compound & space group & case & theory & remark & result \\
\hline
the aqueous cleavage of the Sn-O bond of SnF3-OSn(OH)3 (a cluster model of SnO2) by HF with H3O⁺ & - & 3 further explicit waters, etchant at 1 mol/L, its parts already together, a path on which the metal first binds the new group & r2SCAN-D4/SMD//B3LYP-D4 & this method missed its lab check; includes the metal's uptake of water; the metal may hold too few waters; forms with a further bridge, which can be much lower, were left out & ΔG(separated reactants → reactant complex) at 25 °C -175.5 kJ mol⁻¹; ΔG‡(TS1) vs. separated reactants (Sn–F formation + H transfer, 25 °C) -119.6 kJ mol⁻¹; ΔG(separated reactants → intermediate) at 25 °C, with the bond still intact and a new ligand other than water on the metal -199.5 kJ mol⁻¹; ΔG of TS2 vs. separated reactants (Sn–O cleavage, 25 °C) -137.7 kJ mol⁻¹ \\
an O vacancy near the interface of amorphous Al2O3 on amorphous SiO2 & - & 0.9 Å into the amorphous SiO2 from interface 1, total charge 0, reaction: Si-Si + a free H atom → Si• + H-Si, or a bridge of H & RPBE + transition-state theory with a kT/h prefactor & one path at one site in one model; not checked against measurements & log10 of the ZPE-corrected reverse rate constant in s⁻¹ at 125 °C 9.9; log10 of the ZPE-corrected reverse rate constant in s⁻¹ at 400 °C 11.4 \\
amorphous gallium zinc oxide with an atomic Ga:Zn ratio of 5:1 & - & O atom (bonded to 3 Ga; 3.45 Å from the defect) at interstitial H (charge -1; as a hydroxyl; nearest metals Zn at 2.5 Å, Ga at 2.5 Å, Ga at 2.6 Å, Ga at 2.6 Å and Ga at 2.8 Å) & r²SCAN & such values missed their lab check; a learned potential made the glass; metals trap two of the electrons & ¹⁷O C_Q 5.46 MHz; quadrupole asymmetry parameter η 0.54 \\
boron grain-boundary diffusion along the CSL Σ5 (310)[001] symmetric tilt boundary in face-centred cubic rhodium & - & - & GGA-PBEsol & the same calculation in r2SCAN missed its lab check & B interstitial migration barrier along [001] 1.29 eV; B interstitial migration barrier along [1$\bar{3}$0] 1.13 eV \\
β-Si3N4(10-10) with 4.5 NH2 and 4.5 NH per nm² & - & surface N atom (bonded to 2 H, and to O of the adsorbate; donating an H bond to N; 0.6 Å above the adsorbate-free surface's top heavy atom) beside reacted O3 (split into H2NO (with NH2 from the slab, with no bond to the surface) and O2 (on Si)), coverage 0.76 per nm² & r2SCAN on r2SCAN+rVV10 geometries & other products may be lower; less sure, as electrons probably drifted into a level that the hole pulls down & Q$_{Bader}$ of N (final state, incl. core-hole charge) -0.70 e \\
TaC & Fm$\bar{3}$m & shear plane (001), shear direction [110], remaining stresses zero & GGA-PBEsol & the same calculation in r2SCAN missed its lab check; in r2SCAN an instability sets in before the peak & ideal shear strength (first maximum of the true stress) 36.6 GPa \\
BBr(CH$_3$)$_2$ + Al(CH$_3$)$_3$ → B(CH$_3$)$_3$ + Al(CH$_3$)$_2$Br (gas-phase ligand exchange) & - & - & CCSD(T)//ωB97X-D3(BJ) & not checked against measurements; its basis overbinds saddles with such heavy atoms, so the barrier is probably too low & enthalpy of activation at 298 K (singlet pathway, from separated reactants) -22.6 kJ mol⁻¹ \\
the reaction SiH3CH3* → SiH2CH3* + H* on Si-terminated tetragonal MoSi2(112) precovered with 5.6 I per nm² & - & 1.24 nm² cell & harmonic transition-state theory on RPBE//rev-vdW-DF2 & the barrier may be far too high, as the path may not begin at the reactant's lowest pose; the surface itself rearranges; the layer rearranges into a higher form than its reference, and a lower one may exist; the search may have missed a lower arrangement of the layer & log₁₀ of the reaction probability per gas-surface collision at 300 °C, without blocking by the layer -21.5 \\
distorted, bare (100) slab of cubic TaN & - & Ru atom (bonded to 4 O, and to N of the surface) of intact adsorbed RuO4, surface concentration Γ = 0.65 nm⁻² & PBEsol ΔSCF on r2SCAN+rVV10 geometries & not checked against measurements; the thin slab distorts; the surface is metastable, as it has a lower form; partly dissociated, with a bond stretched by over 18%; may be in another magnetic state; the slab is probably too thin, so it may be 0.4 eV off; a bond of the surface opens; less sure for a transition metal in a compound & XPS chemical shift of Ru 3d5/2 vs. Ru bonded to 4 O in RuO$_4$(g) (adsorbate-free surface work function added) -11.74 eV \\
AlH$_3$(a) → AlH$_2$(a) + H(a) on the Al-terminated (10$\bar{1}$1) face of Ni$_2$Al$_3$ & - & - & r2SCAN+rVV10//rev-vdW-DF2 & the same calculation in rev-vdW-DF2 missed its lab check & transition-state energy relative to the adsorbed reactant 0.50 eV; apparent activation energy relative to the gas-phase reactant -2.17 eV \\
non-crystalline HfO$_2$ carrying 6.7 OH per nm² of surface & - & surface Hf atom (bonded to 6 O, and to Cl of the adsorbate; 3.1 Å below the adsorbate-free surface's top heavy atom) beside the adsorbed product of the step O-H* + TaCl5 → O-TaCl4* + HCl, surface concentration Γ = 0.84 nm⁻² & r2SCAN+rVV10 & one small patch, and a learned potential made the glass; the product may have lower forms & shortest Hf–O bond 2.03 Å; Hf-O bond length (max) 2.22 Å; Hf–Cl(ads) bond length 2.81 Å \\
RhSi & Pnma & Sn diffusion via vacancies, Si sublattice, paired with V_Si, lattice parameters b < a < c & r²SCAN & - & net atomic charge of Sn from Bader analysis, lowest-energy state 0.74 e; m_Sn, lowest-energy state 0 μ_B; relaxation volume Ω$_{rel}$ of the lowest-energy state 4.9 Å^3; shortest Sn-Rh distance in the lowest-energy state 2.54 Å; shortest Sn-Si distance in the lowest-energy state 2.70 Å \\